Q: What does harmonic transition-state theory on rev-vdW-DF2 give for the reaction Al(CH3CH(CH2)CH3)3* → Al(CH3CH(CH2)CH3)2* + CH3CH(CH2)CH3* on Al-terminated RuAl(100) precovered with 1.2 chd per nm² (1.61 nm² cell, chd: 1,3-cyclohexadiene) (remark: this method missed its lab check on clean surfaces' barriers; the path may rise further; only an estimate, as no saddle converged; may be too fast, as any rise to the separated fragments isn't counted)?
A: The log10(k_1/s⁻¹), forward step, T = 200 °C is 10.8, the log10(k_1/s⁻¹), forward step, T = 300 °C is 11.0 and the log10(k_1/s⁻¹), forward step, T = 400 °C is 11.1.

Task: estimate the PBEsol on r2SCAN geometries result for Fe hopping between interstitial positions in hafnium (P6₃/mmc, #194) (remark: the same calculation in r2SCAN missed its lab check).
Answer: highest saddle-point energy relative to the substitutional solute 0.49 eV

Q: What does HSE06 on r2SCAN geometries give for an O atom (bonded to 1 In, 1 Ga and 2 Zn at 1.86 to 2.18 Å) in In-Ga-Zn oxide (amorphous, 2:1:3 metal atomic ratio) (defect-free, quenched sample 7) (remark: such values missed their lab check; a learned potential made the glass)?
A: The ¹⁷O quadrupolar coupling constant C_Q is 2.83 MHz.

Q: What does r2SCAN + Landauer transport give for W substituting for Si at the (131) twin boundary in C54 TiSi2 (1.37 solute atoms per nm², with a the shortest axis and c the longest) (remark: this method missed its lab check on pure metals' clean boundaries; may not be converged)?
A: The RA_doped − RA_clean is -0.020 fΩ m², the resistance-area product is 1.92 fΩ m², the mean electron reflectivity is 54.5 % and the area-normalised Landauer conductance, G/A is 0.2837 ×10¹⁵ S/m².

Task: estimate the r2SCAN+rVV10 result for a short-circuited RuAl(110)/Hf₀.₅Zr₀.₅O₂(001)/RuAl(110) capacitor with a ferroelectric Pca2_1 film (8 cation planes thick, ordered alloy, CsCl-type RuAl strained to fit the film, abrupt single-domain model, polarization counted from cubic fluorite, with 1/2 N added for each outermost cation at its top interface, polarized away from the top interface, at the interface that the polarization points toward) (remark: not checked against measurements; the film reconstructed here).
Answer: interface distance d from the film's terminal cations to the electrode's first atomic layer 2.42 angstrom, buckling of the interfacial electrode plane 0.53 angstrom, net Bader charge on the half of the electrode adjacent to the interface 0.25 e/nm², average net Bader charge of the outermost O in the film -1.38 e and z(outermost O) − z(outermost cations) in the film (z pointing outward) 0.91 angstrom

Task: estimate the r2SCAN result for a Zn atom (bonded to 4 O; 3.72 Å from the defect) at an O vacancy holding one H (charge -1; as H on metal; the missing O was bonded to 1 In, 1 Ga and 1 Zn; nearest metals Ga at 1.6 Å, In at 1.9 Å, Zn at 1.9 Å, Ga at 3.2 Å and In at 3.5 Å) in a-InGaZnO₄ obtained at a quenching rate of 3 K ps⁻¹ (remark: not checked against measurements; a learned potential made the glass; metals trap two of the electrons, and in HSE06 such forms are almost never as stable as charge +1; includes a lasting rearrangement of the glass; without the cell's charged background, about 0.2 eV higher per unit of positive charge; with the core hole its sign may differ).
Answer: initial-state Zn 1s core-level shift (CLS) from the mean Zn binding energy in the defect-free film 0.50 eV and initial-state Zn 1s core-level shift (CLS) from the same atom's binding energy in the pristine structure 0.24 eV

Task: estimate the r2SCAN result for indium arsenide (F4̄3m, #216) (in biaxial tension in (111), equal strains in the plane, free along its normal).
Answer: in-plane Cauchy stress (σ_1 + σ_2)/2 under 0.8% biaxial strain 0.95 GPa, in-plane Cauchy stress (σ_1 + σ_2)/2 under 2% biaxial strain 2.27 GPa, in-plane Cauchy stress (σ_1 + σ_2)/2 under 4% biaxial strain 4.22 GPa, in-plane Cauchy stress (σ_1 + σ_2)/2 under 6% biaxial strain 5.82 GPa, in-plane Cauchy stress (σ_1 + σ_2)/2 under 8% biaxial strain 7.10 GPa and in-plane Cauchy stress (σ_1 + σ_2)/2 under 10% biaxial strain 8.11 GPa

Task: estimate the HSE06 on r2SCAN geometries result for a Zn atom (neighbours O at 1.85, 1.86 and 2.00 Å; nearest metal Zn at 2.87 Å; 4.52 Å from the defect) at an O vacancy holding one H (charge 0; as H on metal; the missing O was bonded to 1 Ga and 2 Zn; nearest metals Zn at 1.7 Å, Ga at 1.9 Å, Zn at 2.3 Å, Zn at 3.2 Å and Zn at 3.4 Å) in gallium zinc oxide (amorphous, 1 Ga per 2 Zn) (remark: not checked against measurements; a learned potential made the glass; it may ionize in a larger cell; the isotropic part lacks core polarization; this form is never the stable one in HSE06).
Answer: zinc-67 isotropic hyperfine constant 18.2 MHz, ⁶⁷Zn hyperfine principal value (smallest in magnitude) 17.9 MHz, ⁶⁷Zn hyperfine principal value (intermediate in magnitude) 18.0 MHz and largest-magnitude principal value of the ⁶⁷Zn hyperfine tensor 18.9 MHz

Task: estimate the DD-r2SCAN result for a Ni-for-Y substitution in C-type yttria (on the Y site with 6 O neighbours at a mean 2.28 Å, net spin 0 μB at charge +1 and 1 μB at charge 0) (remark: such values missed their lab check).
Answer: vertical emission energy for radiative capture of an electron by the defect in charge state +1 4.29 eV and Franck-Condon photoionization energy for electron release from charge 0 6.41 eV

Q: What does r2SCAN on r2SCAN+rVV10 geometries give for a free-standing (001) film of 6 cation layers cut from antipolar orthorhombic (Pbca) ZrO2 (indexed on a 10.1 × 5.3 × 5.1 Å cell, bare, doped with 1 Si for Zr per 53 Å² cell, dopants in the outermost cation layer) (remark: the same calculation in r2SCAN+rVV10 missed its lab check)?
A: The segregation energy relative to the film center (negative = favorable) is -2.333 eV per Si.

Task: estimate the RPBE ΔSCF on r2SCAN+rVV10 geometries result for an N atom (in C8H20N2Si; bonded to 2 C and Si, and to Ir of the surface) of reacted SiH2(NEt2)2 (split into C8H20N2Si (on Ir) and 2 × H (on Ir)) on Ir(111) (clean surface) (coverage 0.63 per nm²) (remark: its lab check passed, but had no case like this; other products may be lower).
Answer: E_B(N 1s) (E_F = 0, calibrated to one experimental line) 398.83 eV

Q: What does r2SCAN+rVV10 give for the initially clean α-MoO₃(010) surface after adsorption of 5.4 HCl molecules per nm² (1.29 nm² cell) (remark: a rebuilt layer, which a real surface needn't reach; the slab may be too thin)?
A: The average Bader charge, before surface modification, on surface O atoms that receive 1 added H is -1.13 e, the average Bader charge on surface O atoms with 1 added H, after surface modification is -1.21 e, the mean d(O–Mo) of intact back bonds, pre-modification, surface O receiving 1 added H is 1.939 angstrom and the ⟨d(O–Mo)⟩ of the intact back bonds after modification for surface O bonded to 1 of the added H atoms is 1.958 angstrom.

Task: estimate the rev-vdW-DF2 with HSE06 band edges result for Be on Mg's site in MgZn7Se8 (F-43m) (an ordered alloy, with the pure elements as reservoirs) (remark: not checked against measurements).
Answer: E_form (E_F at midgap) 0.80 eV and ground-state defect charge for E_F − E_V = E_g/2 0.00 e

Q: What does harmonic transition-state theory on r2SCAN+rVV10//rev-vdW-DF2 give for dissociation of adsorbed Rh(C₂H₄)₂(acac) into adsorbed Rh(C₂H₄)₂ and adsorbed acetylacetonate on the (100) surface of Rh (acac: acetylacetonate) (remark: the same calculation in rev-vdW-DF2 missed its lab check on barriers; DFT didn't follow the whole path)?
A: The log10(k_1/s⁻¹), forward step, T = 200 °C is 4.6, the log10(k_1/s⁻¹), forward step, T = 300 °C is 6.3, the log10(k_1/s⁻¹), forward step, T = 400 °C is 7.4, the common logarithm of the rate constant of the back reaction in s⁻¹ per site, at 300 °C and unit coverages is -2.1 and the log10 of the reactive sticking coefficient at 300 °C is 0.0.

Q: What does harmonic transition-state theory on rev-vdW-DF2 give for the reaction Ru(PhEt)(chd)* + O* → Ru(cyclo[C(CHCH3)CHCHCHCHCH])(chd)* + OH* on Ru(10-11) (PhEt: ethylbenzene, chd: 1,3-cyclohexadiene) (remark: this method missed its lab check on barriers; an adsorbed state has a lower form, perhaps behind a barrier)?
A: The 200 °C forward rate constant per site at unit coverages, log10(k/s⁻¹) is -2.8, the 300 °C forward rate constant per site at unit coverages, log10(k/s⁻¹) is 0.0 and the 400 °C forward rate constant per site at unit coverages, log10(k/s⁻¹) is 2.0.

Q: What does HSE06-D3(BJ)//r2SCAN+rVV10 with a ωB97M-V cluster correction give for the reaction Si-H* + Ge2H6 → Si-GeH3* + GeH4 (ligand exchange on a hydrogen-ended surface; GeH3 = germyl) on Si(100)-2×1 fully terminated by H–Si–Si–H dimers (1.18 nm² cell) (remark: not checked against measurements)?
A: The reaction barrier with respect to the adsorbed initial state is 2.76 eV, the energy of the activated complex with the isolated reactants taken as zero is 2.25 eV, the reverse barrier height measured from the adsorbed product state is 1.34 eV and the largest energy rise from any state to any later state along the reaction coordinate, including product desorption is 2.76 eV.

Task: estimate the ωB97M-V//ωB97X-D3(BJ) result for gaseous PCl2(NiPr2) (name: dichloro(diisopropylamino)phosphine).
Answer: weight of P-centered 3p orbitals in the relaxed anion's excess-electron orbital 68 %, weight of Cl-centered 3p orbitals in the relaxed anion's excess-electron orbital 24 % and root-mean-square radius of the excess electron's orbital at the optimized anion geometry 1.9 angstrom

Task: estimate the r2SCAN on r2SCAN+rVV10 geometries result for a surface O atom (bonded to 2 H and 3 Mg; donating an H bond to Cl, donating an H bond to O; 0.2 Å above the adsorbate-free surface's top heavy atom) beside intact adsorbed BCl3 on hydroxylated MgO(111) substrate with 13.1 × 10¹⁴ bridging OH groups/cm² (coverage 1.09 per nm²) (remark: a bond of the surface opens).
Answer: ground-state Bader charge of O -1.43 e and QTAIM charge of O in the presence of the core hole, including the hole's charge -0.90 e

Q: What does RPBE on r2SCAN geometries give for an extra Pt atom in amorphous Ru46W28N26 (relaxed from the largest voids, mean over sites) (remark: the same calculation in r2SCAN missed its lab check; a learned potential made the glass; single hops understate the barrier to diffusion)?
A: The smallest single-jump activation barrier is 1.09 eV.

Q: What does transition-state theory with Eckart tunneling on ωB97M-V//ωB97X-D3(BJ) give for the gas-phase ligand exchange TiH(N(CH3)2)2Cl + SiH4 → TiH2(N(CH3)2)2 + SiH3Cl (remark: not checked against measurements; a lower saddle may exist; one step's saddle wasn't found in DFT)?
A: The log₁₀ of the rate coefficient in cm³ molecule⁻¹ s⁻¹ at 100 °C in the high-pressure limit is -31.3, the log₁₀ of the rate coefficient in cm³ molecule⁻¹ s⁻¹ at 200 °C in the high-pressure limit is -27.6, the log₁₀ of the rate coefficient in cm³ molecule⁻¹ s⁻¹ at 300 °C in the high-pressure limit is -25.2 and the log₁₀ of the rate coefficient in cm³ molecule⁻¹ s⁻¹ at 400 °C in the high-pressure limit is -23.5.

Task: estimate the HSE06 (relaxed in HSE06) result for an O vacancy in amorphous Sn-Zn oxide (Sn:Zn = 1:1) (remark: a learned potential made the glass; not checked against measurements).
Answer: standard deviation among sites of the lowest single-hop migration barrier of the vacancy, charge state +2 0.28 eV

Q: What does r2SCAN give for a complex of a N-for-S substitution and a Nb-for-W substitution in 2H-tungsten disulfide (P6₃/mmc, #194) (2H polytype, at the measured lattice, charge 0, Cs symmetry, local vibrational mode: the 2nd highest of 5)?
A: The vibrational frequency in the harmonic approximation is 592 cm-1 and the harmonic frequency ω with nitrogen-15 substituted for the defect's nitrogen-14 atom is 573 cm-1.

Task: estimate the LAK on r2SCAN geometries result for an O atom (bonded to 3 In and 1 Ga; 3.24 Å from the defect) at an O vacancy holding one H (charge +1; as H on metal; the missing O was bonded to 4 In; nearest metals In at 2.1 Å, In at 2.2 Å, In at 2.6 Å, In at 2.6 Å and In at 3.7 Å) in In-Ga-Zn oxide (amorphous, 3:1:1 metal atomic ratio) (remark: such values missed their lab check; a learned potential made the glass; the sign means little, as η is near 1).
Answer: ¹⁷O quadrupolar coupling constant C_Q -1.71 MHz

Task: estimate the r2SCAN result for monoclinic (P21/c) HfO2 with La on 12.5% of the cation sites, Si on 6.25% of the cation sites and compensating vacancies on 3.12% of the O sites (stress-free, one quasi-random Hf26La4Si2O62 cell) (remark: not checked against measurements; a more distorted form of the stress-free monoclinic phase is lower).
Answer: mean optical dielectric constant 4.37